Calculated properties

Task: estimate the r²SCAN result for ordered Hf₀.₈Ti₀.₂N [I4/mmm].
Answer: near-Fermi-level density of states (DOS, window half-width ≈ 0.2 eV) 0.344 states/eV per atom

Q: What does r²SCAN give for a (001)-oriented WGe surface [P2₁3] (film 12.5 angstroms in thickness)?
A: The near-Fermi-level density of states (DOS, window half-width ≈ 0.2 eV) is 0.513 states/eV per atom.

Q: What does GGA-PBEsol give for the (11-20) surface of MoP [P-6m2] (4.8 Å film)?
A: The near-Fermi-level density of states (DOS, window half-width ≈ 0.2 eV) is 0.419 states/eV per atom.

Q: What does GGA-PBE give for PtPdSi₂ [Pmc2₁]?
A: The near-Fermi-level density of states (DOS, window half-width ≈ 0.2 eV) is 0.255 states/eV per atom.

Q: What does GGA-PBEsol give for a (10-10)-oriented Fe₃Co₃NiPd₂ surface [P31m] (film 3.8 angstroms in thickness) (remark: doubtful)?
A: The near-Fermi-level density of states (DOS, window half-width ≈ 0.2 eV) is 1.180 states/eV per atom and the maximum local spin moment is 2.860 Bohr magnetons.

Task: estimate the r²SCAN result for a (110)-oriented L10 NiFe surface [P4/mmm] (film 7.0 angstroms in thickness).
Answer: near-Fermi-level density of states (DOS, window half-width ≈ 0.2 eV) 0.886 states/eV per atom, spin polarization near the Fermi level -72.51 % and maximum local spin moment 3.239 Bohr magnetons

Experiment gives FeI2 (P-3m1) an ordered moment of 3.7 μB (CdI2 type, for Fe).
Q: What does r²SCAN give for CdI2-type iron(II) iodide (remark: not the ground state)?
A: The near-Fermi-level density of states (DOS, window half-width ≈ 0.2 eV) is 0.891 states/eV per atom, the Fermi velocity averaged over the Fermi surface is 1.401 10⁵ m/s, the spin polarization near the Fermi level is -100 % and the maximum local spin moment is 3.505 Bohr magnetons.

Q: What does r²SCAN give for a (001)-oriented Hf₂Au surface [I4/mmm] (film 17.3 angstroms in thickness)?
A: The near-Fermi-level density of states (DOS, window half-width ≈ 0.2 eV) is 1.003 states/eV per atom.

Q: What does GGA-PBEsol give for a (110)-oriented rock salt scandium bismuthide surface (film 12.6 angstroms in thickness)?
A: The near-Fermi-level density of states (DOS, window half-width ≈ 0.2 eV) is 0.336 states/eV per atom.

Task: estimate the DFT-LDA result for a nanosheet of TiMoS₄ [Cm] (2L).
Answer: near-Fermi-level density of states (DOS, window half-width ≈ 0.2 eV) 0.557 states/eV per atom

Q: What does GGA-PBE give for the (10-10) surface of NbRu3Al2 [P-3m1] (15.0 Å film)?
A: The near-Fermi-level density of states (DOS, window half-width ≈ 0.2 eV) is 0.570 states/eV per atom.

Q: What does WC give for a (111)-oriented LuGa₃ surface [Pm-3m] (film 9.6 angstroms in thickness) (remark: doubtful)?
A: The near-Fermi-level density of states (DOS, window half-width ≈ 0.2 eV) is 0.435 states/eV per atom.

Task: estimate the GGA-PBE result for a (100)-oriented LaScSb surface [I4/mmm] (film 6.7 angstroms in thickness).
Answer: near-Fermi-level density of states (DOS, window half-width ≈ 0.2 eV) 1.423 states/eV per atom

Task: estimate the GGA-PBE result for a (11-20)-oriented gamma-molybdenum monocarbide surface (film 4.4 angstroms in thickness).
Answer: near-Fermi-level density of states (DOS, window half-width ≈ 0.2 eV) 0.672 states/eV per atom

Q: What does PBE+D3(BJ) give for a (111)-oriented 3C-silver surface (film 9.4 angstroms in thickness)?
A: The near-Fermi-level density of states (DOS, window half-width ≈ 0.2 eV) is 0.297 states/eV per atom.

Task: estimate the r²SCAN result for a (10-10)-oriented NiAs-type PtSn surface [P6₃/mmc] (film 14.3 angstroms in thickness).
Answer: near-Fermi-level density of states (DOS, window half-width ≈ 0.2 eV) 0.412 states/eV per atom